{"compound": "HfCl4/a-Al2O3, clean amorphous surface", "system": "coverage 0.90 per nm², reacted: split into HfCl3 (on Al and O) and Cl (on Al), 1 Hf-Cl bond opened", "method": "RPBE-D3//r2SCAN+rVV10", "remark": "not checked against measurements; one small patch, and a learned potential made the glass; other products may be lower", "reactive adsorption energy from the gas (negative if exothermic) [eV]": -2.64}